Calculated properties

* Hf2CoNi (space group P4/mmm), Ti substituting for Hf, 1 in 16: BEEF-vdW (remark: doubtful: it includes the strain energy of another functional's geometry) ΔE_sub 0.2 eV
* intermetallic Pd5Al3 (space group No. 55), Cd_Pd center (next to 6 Al and 7 Pd), 1 in every 20 substituted: rev-vdW-DF2 (remark: doubtful: it includes the strain energy of another functional's geometry) ΔE_sub 1.8 eV
* Cs2SbOF5 (space group No. 107), Rb_Cs center, 1 in every 8 substituted: OFR2 (remark: doubtful: it includes the strain energy of another functional's geometry) ΔE_sub 0.2 eV
* HfNbTi2O8 (space group Pmm2), P substituting for O (site 8 of 8), 1 in 16: SevenNet-l3i5 (machine-learned potential) ΔE_sub 5.7 eV
* barium indium oxide BaIn2O4 (space group No. 11), Ga_In center (site 1 of 2), 1 in every 8 substituted: PET-OMat-S (machine-learned potential) ΔE_sub -0.1 eV
* Ta5B2Ge (space group Fmmm), Zr substituting for Ta (4-fold site), 1 in 20: DFT-r2SCAN ΔE_sub 1.2 eV
* chalcopyrite CuBSe2, Ir_Cu center, 1 in every 8 substituted: MACE-MPA-0 (machine-learned potential) ΔE_sub 2.1 eV
* Cd2GeSiP4 (space group No. 82), Hg_Cd center (site 2 of 2), 1 in every 10 substituted: DFT-HSE06 ΔE_sub 0.6 eV
* In8P5Sb3 (space group P1), Te substituting for Sb (site 1 of 3), 1 in 6: r2SCAN-L (remark: doubtful: it includes the strain energy of another functional's geometry) ΔE_sub 0.0 eV
* intermetallic K4MgCdSn2 (space group No. 187), Sr_K center (next to 4 K, 3 Mg and 4 Sn), 1 in every 16 substituted: DFT-PBEsol (remark: doubtful) ΔE_sub -0.5 eV
* manganese tungsten nitride MnWN2 (space group No. 194), Sb_W center, 1 in every 8 substituted: DFT-HSE06 (remark: doubtful: it includes the strain energy of another functional's geometry) ΔE_sub 8.2 eV
* yttrium scandium indium nitride YSc6InN8 (space group No. 12), O_N center (next to 4 Sc and 2 Y), 1 in every 16 substituted: r2SCAN+rVV10 ΔE_sub -3.1 eV
* intermetallic NbWMo2 (space group No. 216), Zr_W center, 1 in every 8 substituted: DFT-HSE06 ΔE_sub 0.7 eV
* wolframite-type ScTaO4, Lu_Sc center, 1 in every 4 substituted: r2SCAN+D3(BJ)-ATM ΔE_sub -0.1 eV
* Pt3S2Se2Te2 (space group P3m1), As substituting for Se (site 1 of 2), 1 in 8: PET-MAD-S 1.6 (machine-learned potential) (remark: doubtful: it includes the strain energy of another functional's geometry) ΔE_sub 0.4 eV
* titanium palladium germanide Ti2Pd9Ge (space group No. 123), Li_Pd center (site 3 of 4), 1 in every 36 substituted: PET-MAD-S 1.6 (machine-learned potential) ΔE_sub 0.6 eV
* intermetallic Ti8Al (space group No. 139), Ta_Ti center (next to 2 Al and 10 Ti), 1 in every 24 substituted: DFT-r2SCAN ΔE_sub 0.1 eV
* wolframite-type MgWO4 (space group P2/c), Br substituting for O (next to 1 W), 1 in 16: MS0 (remark: doubtful: it includes the strain energy of another functional's geometry) ΔE_sub 5.2 eV
* Ti2CAs (space group No. 166), Mn_Ti center, 1 in every 14 substituted: r2SCAN+rVV10 ΔE_sub 2.4 eV
* intermetallic CaLa2CoBi (space group No. 10), Ba_La center, 1 in every 12 substituted: vdW-DF-C09 (remark: doubtful: it includes the strain energy of another functional's geometry) ΔE_sub 0.5 eV
* intermetallic Zr5In2Sn (space group No. 140), Pb_In center, 1 in every 8 substituted: PET-OMAD-S (machine-learned potential) ΔE_sub -0.1 eV
* Ga2Al4N3P3 (space group No. 8), Si_Ga center (4-fold site), 1 in every 4 substituted: DFT-HSE06 (remark: doubtful: it includes the strain energy of another functional's geometry) ΔE_sub 0.8 eV
* tin platinum selenide SnPt3Se8 (space group No. 164), Nb_Pt center (site 1 of 2), 1 in every 9 substituted: rVV10 ΔE_sub -0.3 eV
* HgZn3S3Te (space group No. 156), Se_S center (next to 3 Hg and 1 Zn), 1 in every 12 substituted: PET-OMat-S (machine-learned potential) ΔE_sub 0.1 eV